Compound & Space group & Case & Functional & Lowest ω_opt(Γ) (< 0 if imaginary) [cm⁻¹] \\
\hline
SrOs2O6 & #162 & +1% equibiaxial strain in (0001) & r2SCAN meta-GGA & 101.5 \\